## bilayer of α-In2Se3-type In2S3 (fourfold side up) on α-In2Se3-type In2S3 (fourfold side down) midway between AbBcA BaCcB and AbBcA CbAaC stacking, at -2% biaxial strain, sites lettered from the bottom, anions in capitals
LDA results
remark: not checked against measurements; a layer's own planes slip at some shifts, so it may keep its form only by symmetry
relative stacking energy (AbBcA BaCcB set to zero): 19.10 meV per unit cell
vertical distance between the nearest atomic planes of adjacent layers: 2.956 Å